DFT results

r²SCAN gives a (101)-oriented RuCuAl₄ surface [P4/mmm] (film thickness 6.7 Å) (remark: doubtful: it includes the strain energy of another functional's geometry) a surface energy of 1.4 J/m².